{"compound": "Mg4In8SbAs3", "space_group": "Cm", "method": "PET-OMat-S (machine-learned potential)", "bulk modulus B [GPa]": 31}
{"compound": "hexagonal zirconium(III) nitride", "space_group": "P6_3/mmc, hexagonal", "system": "(10-10) surface, 11.0 Å thick film", "method": "DFT (LDA)", "remark": "doubtful: it includes the strain energy of another functional's geometry", "γ_surf [J/m2]": 2.02}
{"compound": "Fe3Co", "system": "(010) film, about 8 Å thick ({110} on the underlying cubic axes), with Cu for the outermost Co", "method": "DFT (LDA)", "total magnetic moment per atom [Bohr magnetons per atom]": 2.15}
{"compound": "HfTa3C4", "space_group": "Pm-3m", "system": "neutral Hf-on-Ta antisite, 32-atom cell", "method": "RPBE", "remark": "doubtful", "DOS within ~0.4 eV of EF [states/eV per atom]": 0.297}
{"compound": "monoclinic Ge2BiSb3Te8", "space_group": "Cm, monoclinic", "system": "freestanding sheet, N = 2 layers", "method": "DFT (PBEsol)", "remark": "doubtful", "workfunction [eV]": 4.30}
{"compound": "trigonal InAl2P2As", "space_group": "P3m1, trigonal", "system": "selenium substituting for phosphorus (next to 3 Al and 1 In), x_Se = 12.5%", "method": "PBE0", "remark": "doubtful", "calculated max. energy gap near EF [eV]": 1.696, "total spin moment ms of the cell [μB]": 0.000, "maximum site-projected spin moment [μB]": 0.000}
{"compound": "3C-metallic silver", "system": "(001) surface, 4.1 Å thick film", "method": "SCC-DFTB (tight binding)", "DOS within ~0.2 eV of EF [states/eV per atom]": 0.376}
{"compound": "rock-salt cadmium monosulfide", "space_group": "Fm-3m, cubic", "system": "bismuth substituting for sulfur, 1-in-16 replacement", "method": "LAK", "remark": "doubtful: the moment doesn't fit the electron count, so bands are partly filled on this k-mesh", "total spin moment ms of the cell [μB]": 0.778, "maximum site-projected spin moment [μB]": 0.280}
{"compound": "Ga2NAs", "space_group": "R3m", "method": "DFT (r2SCAN)", "DOS within ~0.2 eV of EF [states/eV per atom]": 0.123}
{"compound": "trigonal Mo2S2SeTe", "space_group": "P3m1, trigonal", "system": "phosphorus substituting for sulfur (site 2 of 2), 1-in-8 replacement", "method": "PET-OMat-S+D3(BJ) (machine-learned potential)", "substitution energy [eV]": 1.47}
{"compound": "tetragonal KCoMnAs2", "space_group": "I-4m2, tetragonal", "system": "(100) surface, 3.8 Å thick film", "method": "PW91", "workfunction [eV]": 4.09}
{"compound": "rhombohedral BiSbTe3", "space_group": "R3m, rhombohedral", "system": "freestanding sheet, 1 monolayer", "method": "DFT (LDA)", "remark": "doubtful: it includes the strain energy of another functional's geometry", "E_form [eV/atom]": -0.10}
{"compound": "trigonal HgCd2S2Se", "space_group": "P3m1, trigonal", "system": "(11-20) surface, 6.4 Å thick film", "method": "DFT (LDA)", "E_vac − E_CBM [eV]": 4.74}
{"compound": "monoclinic In2Ga4P3As3", "space_group": "Cm, monoclinic", "method": "SCAN", "atomic volume [Å3/atom]": 23.1}
{"compound": "hexagonal WTiSe2Te2", "space_group": "P-6m2, hexagonal", "system": "iodine substituting for tellurium, 1-in-8 replacement", "method": "optB88-vdW", "DOS within ~0.4 eV of EF [states/eV per atom]": 0.265}
{"compound": "zinc-blende HgSe", "space_group": "F-43m", "system": "(110) surface, 4.3 Å film", "method": "DFT (PBEsol)", "γ_surf [J/m2]": 0.16}
{"compound": "tetragonal CrB", "space_group": "I41/amd", "lab value": "CrB (Cmcm): formation enthalpy -75.31 kJ/mol (298 K)", "method": "DFT (PBEsol)", "E_form [eV/atom]": -0.59}
{"compound": "fcc palladium", "lab value": "longitudinal speed of sound 4540 m/s (fcc, 293 K), transverse speed of sound 1900 m/s, or 1.9 km/s (fcc), Debye temperature 270 K (fcc)", "method": "SevenNet-0 (machine-learned potential)", "longitudinal acoustic velocity (polycrystalline average) [km/s]": 4.423, "speed of sound (shear waves, polycrystal) [km/s]": 1.974, "Debye temperature ΘD from the average sound velocity [K]": 266.1}
{"compound": "triclinic Ti3GeN4O2", "space_group": "P1, triclinic", "method": "DFT (PBEsol)", "atomic volume [Å3/atom]": 15.9}
{"compound": "orthorhombic ordered Zr0.5Ti0.5O2", "space_group": "Pmma, orthorhombic", "system": "(100) surface, 5.8 Å thick film", "method": "DFT (PBEsol)", "γ_surf [J/m2]": 0.86}
{"compound": "rhombohedral In2Ga2AlAs5", "space_group": "R3m, rhombohedral", "system": "(11-20) surface, 8.4 Å thick film", "method": "HSEsol", "ionization energy [eV]": 5.47}
{"compound": "tetragonal LaOBiS2", "system": "freestanding sheet, N = 2 layers", "method": "HSE06@PBE", "ionization energy [eV]": 5.42}
{"compound": "CuGaI4", "space_group": "C2/m", "method": "PBE+D3(BJ)", "remark": "doubtful", "GH [GPa]": 11.01, "Young's modulus E in the Hill approximation [GPa]": 28.22, "VRH Poisson's ratio": 0.281}
{"compound": "monoclinic ordered Hf0.5Ti0.5Si2", "space_group": "Pm, monoclinic", "method": "SevenNet-l3i5 (machine-learned potential)", "atomic volume [Å3/atom]": 15.3}